compound & functional & remark & E$_{segr}$ vs the same defect in bulk NiSi$_{2}$ (<0 = bound) [eV] \\
\hline
diffusion of the interstitial F along the Σ11 (113)[1-10] symmetric tilt grain boundary in fluorite NiSi2 & RPBE & not checked against measurements; some host atoms leave their sites in the lowest form & -2.24 \\